* Fe5Pt4 (I4/mmm), neutral Fe vacancy: DFT-r2SCAN change in net spin moment caused by a single vacancy -2.46 μ_B